First-principles data

formula; system; method; remark; result
amorphous SiO2 film surface with an areal OH density of 4.1/nm²; "reaction O-H* + HfCl4 → O-HfCl3* + HCl at a full inhibitor layer of butyl(dimethylamino)dimethylsilane (bound by SiMe2(nBu)(NMe2) + H* → SiC6H15* + C2H7N; 2.1 per nm²), 1.45 nm² periodic slab, gas held at 10 Pa"; transition-state theory on HSE06-D3(BJ)//r2SCAN+rVV10; "not checked against measurements; an unconfirmed saddle; one patch of a glass that a learned potential made; the separated products may be too high; the slab has a lower form; with estimated vibrations"; "log10 of the net rate per site in s⁻¹ at 150 °C, ignoring competing reactions 0.1; log10 of the net rate per site in s⁻¹ at 250 °C, ignoring competing reactions 0.0; log10 of the net rate per site in s⁻¹ at 350 °C, ignoring competing reactions 0.0"
clean (110) surface of tungsten; reaction SiH(NMe2)3 → Si(NMe2)3* + H* (SiH(NMe2)3 = tris(dimethylamino)silane), 1.13 nm² periodic slab, gas held at 10 Pa; transition-state theory on optB88-vdW//r2SCAN+rVV10; "r2SCAN+rVV10 missed its lab check on sticking probabilities; an upper limit; no saddle was found"; "log10 of the net rate per site in s⁻¹ at 150 °C, ignoring competing reactions 4.3; log10 of the net rate per site in s⁻¹ at 250 °C, ignoring competing reactions 4.3; log10 of the net rate per site in s⁻¹ at 350 °C, ignoring competing reactions 4.2; log10 of the net rate per site in s⁻¹ at 450 °C, ignoring competing reactions 4.2"
clean (0001) surface of ruthenium; "reaction HfCp(NMe2)3 → C11H22HfN3* + H* (by C-H scission; HfCp(NMe2)3 = (cyclopentadienyl)tris(dimethylamido)hafnium) at a full inhibitor layer of pyridine (bound by pyridine → pyridine*; 2.5 per nm²), less one molecule per cell,, 1.57 nm² periodic slab, gas held at 10 Pa"; transition-state theory on optB88-vdW//r2SCAN+rVV10; "not checked against measurements; assumes that the H is carried off; with estimated vibrations"; "log10 of the net rate per site in s⁻¹ at 150 °C, ignoring competing reactions 4.1; log10 of the net rate per site in s⁻¹ at 250 °C, ignoring competing reactions 4.0; log10 of the net rate per site in s⁻¹ at 350 °C, ignoring competing reactions 3.0"
amorphous Si3N4 with 4.3×10¹⁴ cm⁻² NH2 and 4.3×10¹⁴ cm⁻² NH; "reaction [C2H3O2]* + Hf(NO3)4 → NO3* + [C2H3O2]Hf(NO3)3 at a full inhibitor layer of acetic acid (bound by AcOH + NH2* → C2H3O2* + NH3; 4.3 per nm²), less one molecule per cell,, 1.16 nm² periodic slab, gas held at 10 Pa"; transition-state theory on optB88-vdW//r2SCAN+rVV10; "not checked against measurements; from a constrained structure, not a true saddle; its edge-sharing tetrahedra may be unusually reactive; one patch of a glass that a learned potential made; the slab has a lower form; with estimated vibrations"; "log10 of the net rate per site in s⁻¹ at 150 °C, ignoring competing reactions -12.5; log10 of the net rate per site in s⁻¹ at 250 °C, ignoring competing reactions -9.7; log10 of the net rate per site in s⁻¹ at 350 °C, ignoring competing reactions -8.7"
amorphous Al2O3 film surface with an areal OH density of 7.2/nm²; "reaction OctSH → C8H17S* + H* (by S-H scission; OctSH = 1-octanethiol), 2.22 nm² periodic slab, gas held at 10 Pa"; transition-state theory on HSE06-D3(BJ)//r2SCAN+rVV10; "r2SCAN+rVV10 missed its lab check on sticking probabilities; one patch of a glass that a learned potential made; the product can fall back, so it assumes a further step that takes 1 s; the slab has a lower form; with estimated vibrations"; "log10 of the net rate per site in s⁻¹ at 150 °C, ignoring competing reactions -6.8; log10 of the net rate per site in s⁻¹ at 250 °C, ignoring competing reactions -8.3; log10 of the net rate per site in s⁻¹ at 350 °C, ignoring competing reactions -9.6; log10 of the net rate per site in s⁻¹ at 450 °C, ignoring competing reactions -10.5"
amorphous HfO2 film surface with an areal OH density of 6.7/nm²; reaction SiMe3Cl → SiMe3* + Cl* (SiMe3Cl = chlorotrimethylsilane), 1.19 nm² periodic slab, gas held at 10 Pa; transition-state theory on HSE06-D3(BJ)//r2SCAN+rVV10; "r2SCAN+rVV10 missed its lab check on sticking probabilities; a lower path may exist; one patch of a glass that a learned potential made; the product can fall back, so it assumes a further step that takes 1 s; with estimated vibrations"; "log10 of the net rate per site in s⁻¹ at 150 °C, ignoring competing reactions -1.6; log10 of the net rate per site in s⁻¹ at 250 °C, ignoring competing reactions -1.5; log10 of the net rate per site in s⁻¹ at 350 °C, ignoring competing reactions -1.4; log10 of the net rate per site in s⁻¹ at 450 °C, ignoring competing reactions -2.1"